An O atom (bonded to 1 In and 2 Ga at 1.81 to 2.33 Å) in amorphous In-Ga-Zn oxide (In:Ga:Zn = 2:1:2) (defect-free, quenched sample 5) was studied in HSE06 on r²SCAN geometries (remark: such values missed their lab check; a learned potential made the glass), where its electric quadrupole coupling constant C_Q of the O-17 nucleus equals 5.56 MHz.
the gas-phase dissociative electron attachment e⁻ + CrCp(OH) → Cr(OH)⁻ + Cp was studied in ωB97M-V//ωB97X-D3(BJ) (remark: not checked against measurements), where its reaction threshold energy from thermochemistry at 0 K equals 2.54 eV.
Within TASK, Zn replacing Hf near the interface of an amorphous HfO2 layer on amorphous InGaZnO4 (0.5 Å into the amorphous HfO2 from interface 2, at a site bonded to 8 O) (remark: one site in one model; the glass itself may hold the carrier; includes a wider rearrangement of the stack; involves a charge at which the stack's own anions bond to each other; not converged with the cell's size; the same calculation in HSE06 missed its lab check) is found to have an ε(+2/0) − E_VBM, a-InGaZnO4 of 0.37 eV.
gaseous Mo(C4H6)(CO)4 (name: (butadiene)tetracarbonylmolybdenum) was studied in G0W0@ωB97X-D3(BJ)//ωB97X-D3(BJ) (remark: not checked against measurements), where its IE of occupied level 19, numbered from the top with degenerate levels merged equals 21.0 eV, its IE of occupied level 20, numbered from the top with degenerate levels merged equals 23.5 eV, its IE of occupied level 21, numbered from the top with degenerate levels merged equals 26.0 eV and its IE of occupied level 22, numbered from the top with degenerate levels merged equals 34.3 eV.